Formula  Method  Remark  Result
amorphous Se81As19  r2SCAN+rVV10  a learned potential made the glass  isochoric specific heat capacity from harmonic phonons at 100 K 0.229 kJ/(kg K); isochoric specific heat capacity from harmonic phonons at 150 K 0.268 kJ/(kg K); isochoric specific heat capacity from harmonic phonons at 200 K 0.288 kJ/(kg K); isochoric specific heat capacity from harmonic phonons at 250 K 0.298 kJ/(kg K); isochoric specific heat capacity from harmonic phonons at 300 K 0.304 kJ/(kg K); isochoric specific heat capacity from harmonic phonons at 400 K 0.310 kJ/(kg K)
amorphous Ge0.25Se0.75  r2SCAN+rVV10  a learned potential made the glass  isochoric specific heat capacity from harmonic phonons at 500 K 0.315 kJ/(kg K); isochoric specific heat capacity from harmonic phonons at 600 K 0.317 kJ/(kg K)
amorphous Bi2O3-ZrO2-BaO (43.9 mol% Bi2O3 and 11.5 mol% BaO, balance ZrO2)  r2SCAN+rVV10  a learned potential made the glass; the cells have voids  isochoric specific heat capacity from harmonic phonons at 100 K 0.144 kJ/(kg K); isochoric specific heat capacity from harmonic phonons at 150 K 0.196 kJ/(kg K); isochoric specific heat capacity from harmonic phonons at 200 K 0.233 kJ/(kg K); isochoric specific heat capacity from harmonic phonons at 250 K 0.260 kJ/(kg K); isochoric specific heat capacity from harmonic phonons at 300 K 0.278 kJ/(kg K); isochoric specific heat capacity from harmonic phonons at 400 K 0.301 kJ/(kg K)
amorphous Hf77Si9Zr9Ta5 oxide  r2SCAN+rVV10  a learned potential made the glass  isochoric specific heat capacity from harmonic phonons at 500 K 0.351 kJ/(kg K); isochoric specific heat capacity from harmonic phonons at 600 K 0.364 kJ/(kg K)
Ni64Si36 glass  r2SCAN meta-GGA  a learned potential made the glass; some cells are partly ordered  isochoric specific heat capacity from harmonic phonons at 100 K 0.245 kJ/(kg K); isochoric specific heat capacity from harmonic phonons at 150 K 0.346 kJ/(kg K); isochoric specific heat capacity from harmonic phonons at 200 K 0.406 kJ/(kg K); isochoric specific heat capacity from harmonic phonons at 250 K 0.441 kJ/(kg K); isochoric specific heat capacity from harmonic phonons at 300 K 0.463 kJ/(kg K); isochoric specific heat capacity from harmonic phonons at 400 K 0.488 kJ/(kg K)
amorphous TiO2-Ta2O5-ZrO2 (29.4 mol% ZrO2 and 22.7 mol% Ta2O5, balance TiO2)  r2SCAN+rVV10  a learned potential made the glass  isochoric specific heat capacity from harmonic phonons at 100 K 0.161 kJ/(kg K); isochoric specific heat capacity from harmonic phonons at 150 K 0.248 kJ/(kg K); isochoric specific heat capacity from harmonic phonons at 200 K 0.318 kJ/(kg K); isochoric specific heat capacity from harmonic phonons at 250 K 0.370 kJ/(kg K); isochoric specific heat capacity from harmonic phonons at 300 K 0.409 kJ/(kg K); isochoric specific heat capacity from harmonic phonons at 400 K 0.460 kJ/(kg K)
amorphous HfO2-SrO (31 mol% SrO, balance HfO2)  r2SCAN+rVV10  a learned potential made the glass  isochoric specific heat capacity from harmonic phonons at 100 K 0.138 kJ/(kg K); isochoric specific heat capacity from harmonic phonons at 150 K 0.197 kJ/(kg K); isochoric specific heat capacity from harmonic phonons at 200 K 0.242 kJ/(kg K); isochoric specific heat capacity from harmonic phonons at 250 K 0.274 kJ/(kg K); isochoric specific heat capacity from harmonic phonons at 300 K 0.298 kJ/(kg K); isochoric specific heat capacity from harmonic phonons at 400 K 0.327 kJ/(kg K)
amorphous Al2O3/P2O5-doped SiO2 (10.7 mol% Al2O3 and 8.3 mol% P2O5)  r2SCAN+rVV10  a learned potential made the glass  isochoric specific heat capacity from harmonic phonons at 100 K 0.264 kJ/(kg K); isochoric specific heat capacity from harmonic phonons at 150 K 0.415 kJ/(kg K); isochoric specific heat capacity from harmonic phonons at 200 K 0.542 kJ/(kg K); isochoric specific heat capacity from harmonic phonons at 250 K 0.649 kJ/(kg K); isochoric specific heat capacity from harmonic phonons at 300 K 0.739 kJ/(kg K); isochoric specific heat capacity from harmonic phonons at 400 K 0.877 kJ/(kg K)
amorphous Si23Te51Se26  r2SCAN+rVV10  a learned potential made the glass  isochoric specific heat capacity from harmonic phonons at 100 K 0.183 kJ/(kg K); isochoric specific heat capacity from harmonic phonons at 150 K 0.215 kJ/(kg K); isochoric specific heat capacity from harmonic phonons at 200 K 0.233 kJ/(kg K); isochoric specific heat capacity from harmonic phonons at 250 K 0.244 kJ/(kg K); isochoric specific heat capacity from harmonic phonons at 300 K 0.251 kJ/(kg K); isochoric specific heat capacity from harmonic phonons at 400 K 0.259 kJ/(kg K)
Ta51Ni49 glass  r2SCAN meta-GGA  a learned potential made the glass  isochoric specific heat capacity from harmonic phonons at 500 K 0.202 kJ/(kg K); isochoric specific heat capacity from harmonic phonons at 600 K 0.203 kJ/(kg K)
amorphous Si41Se59  r2SCAN+rVV10  a learned potential made the glass  isochoric specific heat capacity from harmonic phonons at 100 K 0.228 kJ/(kg K); isochoric specific heat capacity from harmonic phonons at 150 K 0.290 kJ/(kg K); isochoric specific heat capacity from harmonic phonons at 200 K 0.332 kJ/(kg K); isochoric specific heat capacity from harmonic phonons at 250 K 0.359 kJ/(kg K); isochoric specific heat capacity from harmonic phonons at 300 K 0.377 kJ/(kg K); isochoric specific heat capacity from harmonic phonons at 400 K 0.398 kJ/(kg K)
amorphous Si0.75Zr0.25OxNy (N/(N+O) = 0.14)  r2SCAN+rVV10  a learned potential made the glass  isochoric specific heat capacity from harmonic phonons at 100 K 0.219 kJ/(kg K); isochoric specific heat capacity from harmonic phonons at 150 K 0.346 kJ/(kg K); isochoric specific heat capacity from harmonic phonons at 200 K 0.452 kJ/(kg K); isochoric specific heat capacity from harmonic phonons at 250 K 0.539 kJ/(kg K); isochoric specific heat capacity from harmonic phonons at 300 K 0.611 kJ/(kg K); isochoric specific heat capacity from harmonic phonons at 400 K 0.717 kJ/(kg K)
amorphous Sb36Te34Se30  r2SCAN+rVV10  a learned potential made the glass  isochoric specific heat capacity from harmonic phonons at 100 K 0.183 kJ/(kg K); isochoric specific heat capacity from harmonic phonons at 150 K 0.204 kJ/(kg K); isochoric specific heat capacity from harmonic phonons at 200 K 0.212 kJ/(kg K); isochoric specific heat capacity from harmonic phonons at 250 K 0.217 kJ/(kg K); isochoric specific heat capacity from harmonic phonons at 300 K 0.219 kJ/(kg K); isochoric specific heat capacity from harmonic phonons at 400 K 0.221 kJ/(kg K)
Ni50B33W17 glass  r2SCAN meta-GGA  a learned potential made the glass  isochoric specific heat capacity from harmonic phonons at 500 K 0.359 kJ/(kg K); isochoric specific heat capacity from harmonic phonons at 600 K 0.367 kJ/(kg K)
amorphous Zr59Si41 oxide  r2SCAN+rVV10  a learned potential made the glass  isochoric specific heat capacity from harmonic phonons at 500 K 0.651 kJ/(kg K); isochoric specific heat capacity from harmonic phonons at 600 K 0.681 kJ/(kg K)
amorphous Ge25Se63Te12  r2SCAN+rVV10  a learned potential made the glass  isochoric specific heat capacity from harmonic phonons at 500 K 0.294 kJ/(kg K); isochoric specific heat capacity from harmonic phonons at 600 K 0.295 kJ/(kg K)
amorphous Al38K25Ca21Si16 oxide  r2SCAN+rVV10  a learned potential made the glass  isochoric specific heat capacity from harmonic phonons at 500 K 0.907 kJ/(kg K); isochoric specific heat capacity from harmonic phonons at 600 K 0.946 kJ/(kg K)
amorphous As29Ge22Sb10Te39  r2SCAN+rVV10  a learned potential made the glass  isochoric specific heat capacity from harmonic phonons at 100 K 0.188 kJ/(kg K); isochoric specific heat capacity from harmonic phonons at 150 K 0.217 kJ/(kg K); isochoric specific heat capacity from harmonic phonons at 200 K 0.230 kJ/(kg K); isochoric specific heat capacity from harmonic phonons at 250 K 0.237 kJ/(kg K); isochoric specific heat capacity from harmonic phonons at 300 K 0.241 kJ/(kg K); isochoric specific heat capacity from harmonic phonons at 400 K 0.245 kJ/(kg K)
amorphous Al0.53Y0.47OxNy (N/(N+O) = 0.35)  r2SCAN+rVV10  a learned potential made the glass  isochoric specific heat capacity from harmonic phonons at 500 K 0.654 kJ/(kg K); isochoric specific heat capacity from harmonic phonons at 600 K 0.681 kJ/(kg K)
amorphous Al2O3-Y2O3-SrO (28.1 mol% Y2O3 and 24.6 mol% SrO, balance Al2O3)  r2SCAN+rVV10  a learned potential made the glass  isochoric specific heat capacity from harmonic phonons at 500 K 0.676 kJ/(kg K); isochoric specific heat capacity from harmonic phonons at 600 K 0.704 kJ/(kg K)
W68Fe16Mo16 glass  r2SCAN meta-GGA  a learned potential made the glass; some cells are partly ordered  isochoric specific heat capacity from harmonic phonons at 100 K 0.113 kJ/(kg K); isochoric specific heat capacity from harmonic phonons at 150 K 0.138 kJ/(kg K); isochoric specific heat capacity from harmonic phonons at 200 K 0.150 kJ/(kg K); isochoric specific heat capacity from harmonic phonons at 250 K 0.156 kJ/(kg K); isochoric specific heat capacity from harmonic phonons at 300 K 0.159 kJ/(kg K); isochoric specific heat capacity from harmonic phonons at 400 K 0.162 kJ/(kg K)
Co70B15Fe10Zr5 glass  r2SCAN meta-GGA  a learned potential made the glass  isochoric specific heat capacity from harmonic phonons at 500 K 0.448 kJ/(kg K); isochoric specific heat capacity from harmonic phonons at 600 K 0.455 kJ/(kg K)
amorphous Ti50Al30Hf20 oxide  r2SCAN+rVV10  a learned potential made the glass  isochoric specific heat capacity from harmonic phonons at 100 K 0.179 kJ/(kg K); isochoric specific heat capacity from harmonic phonons at 150 K 0.293 kJ/(kg K); isochoric specific heat capacity from harmonic phonons at 200 K 0.389 kJ/(kg K); isochoric specific heat capacity from harmonic phonons at 250 K 0.462 kJ/(kg K); isochoric specific heat capacity from harmonic phonons at 300 K 0.518 kJ/(kg K); isochoric specific heat capacity from harmonic phonons at 400 K 0.592 kJ/(kg K)
amorphous Sb22Ge20Se58  r2SCAN+rVV10  a learned potential made the glass  isochoric specific heat capacity from harmonic phonons at 100 K 0.208 kJ/(kg K); isochoric specific heat capacity from harmonic phonons at 150 K 0.243 kJ/(kg K); isochoric specific heat capacity from harmonic phonons at 200 K 0.260 kJ/(kg K); isochoric specific heat capacity from harmonic phonons at 250 K 0.269 kJ/(kg K); isochoric specific heat capacity from harmonic phonons at 300 K 0.274 kJ/(kg K); isochoric specific heat capacity from harmonic phonons at 400 K 0.279 kJ/(kg K)